DFT results

* coincidence interface of Mo(110) with Al-terminated α-Al2O3(0001), lattices matched 11:4 by surface cells, in-plane rotation 7.1°, Al2O3 lattice strained to fit by 2.4% and -3.9%: DFT (r2SCAN) (remark: an idealized interface; the partner is strained, as a thick film wouldn't be) minimum Mo-Al separation across the interface 2.73 Å, minimum Mo-O separation across the interface 2.05 Å
* the coincidence interface of Mo(110) with N-terminated wurtzite AlN(000-1), matched at 6:5 surface cells, rotated by 19.5°, AlN strained by 1.4% and -0.6%: DFT (r2SCAN) (remark: an idealized interface) minimum Mo-Al separation across the interface 2.73 Å, minimum Mo-N separation across the interface 2.14 Å